First-principles data

## InGaSb2 (space group F-43m)
PET-OMAD-S+D3(BJ) (machine-learned potential) results
VRH shear modulus G: 23.14 GPa
Young's modulus (Voigt–Reuss–Hill average): 60.07 GPa
highest zone-center phonon frequency of the computed cell: 208.1 cm-1
energy per atom referenced to the P-4m2 atomic arrangement: 6.916 meV atom⁻¹
ν_H: 0.298
empirical Vickers hardness estimate: 3.495 GPa

## MgCdSc4O8 (space group F-43m), constrained to the MgCdIn4O8 lattice
GGA-PBEsol results
static k value: 20.3

## B2NP (space group P3m1)
DFT-LDA results
bulk modulus: 227 GPa

## ThCN (space group C2/m), +2% (100) biaxial strain, out-of-plane dimension fixed
r2SCAN meta-GGA results
calculated VBM–CBM gap: 2.01 eV